Computed values

- cluster of 5 W atoms on the bare TaC(100) surface, unreacted with the surface: r2SCAN+rVV10 (remark: this method missed its lab check; the program warned about an electronic state) energy of the heaped or upright form less the flat-lying form -0.56 eV